According to r2SCAN, Se substituting for C (site 3 of 3) in Ti8C5 (R-3m) (1 in 10) has a lattice constant a of 6.187 Å, a lattice constant c of 15.56 Å, a mean distance from the doped site to its 6 nearest neighbours of 2.458 Å and a change in volume per atom of 6.727 %.
According to PBEsol, a neutral missing zirconium atom in zirconium mononitride (P6_3/mmc, #194) (under +0.8% of biaxial strain in the (0001) plane, 36-atom cell) has a mean outward shift of the defect site's first shell of neighbours of 0.112 Å and a largest shift of a host atom of 0.116 Å.
At the MACE-MPA-0 (machine-learned potential) level, the (10-10) surface of WCu5 (P6322) (3.9 Å film) shows a surface energy of 1.82 J/m2.
According to PBE, lithium fluoride has a computed band gap of 8.88 eV. In experiments on LiF (Fm-3m), the band gap is 13.6 eV (direct).